cubic palladium (Pd) (#225), interstitial Br (Br(i)) diffusion, HBr/H2 atmosphere at 1 bar per gas, treated as a dilute solid solution with no compound precipitation by PBEsol + harmonic transition-state theory on rescaled r2SCAN geometries and vibrations (remark: not checked against measurements; run without spin, though r2SCAN would give the crystal moments; the small cell strains the interstitial, raising its energy; the small cell strains the saddle, raising its energy; the barrier differs much at the rougher settings that chose the path) => log₁₀ of the permeability Φ (atoms m⁻¹ s⁻¹) at 100 °C -54.6, log₁₀ of the permeability Φ (atoms m⁻¹ s⁻¹) at 400 °C -22.5, log₁₀ of the permeability Φ (atoms m⁻¹ s⁻¹) at 800 °C -7.5